Calculated properties

We ran HSE06 on monoclinic Pb₃SSe₂ (#11) and found that its computed largest spacing between adjacent energy levels near the Fermi level is 0.842 eV and its computed energy separation between the highest filled and lowest empty states is 0.842 eV.
We ran PBEsol on the neutral Se vacancy (site 3 of 3) in a sheet of ordered In₀.₇₅Ga₀.₂₅Se₀.₇₅S₀.₂₅ (32-atom supercell) (remark: doubtful) and found that its E_vac − E_CBM is 4.36 eV.
When ZrGe2O6 (P-31m) is calculated with HSE06, the computed direct gap Eg,dir is 5.535 eV.
When monoclinic TlFeSe₂(100) surface (#12) (film 10.3 angstroms in thickness) is calculated with r2SCAN+SOC (remark: not the ground state; doubtful: it includes the strain energy of another functional's geometry), the specific surface energy is 0.22 J/m².
We ran PBEsol on monoclinic MgZn₅STe₃Se₂ (#6) and found that its enthalpy of formation is -0.60 eV per atom.
We ran SevenNet-0 (machine-learned potential) on orthorhombic dicalcium cuprate(100) surface (#71) (film 9.7 angstroms in thickness) and found that its specific surface energy is 1.20 J/m².
We ran PBEsol on orthorhombic SrCo₂Ga₅(100) surface (#71) (film 5.9 angstroms in thickness) and found that its average DOS within approximately ±0.2 eV of the Fermi level is 0.535 states/eV per atom.
When Ag2HgSiS4 (I-42m) is calculated with r2SCAN, the cell volume per atom is 22.4 A^3/atom.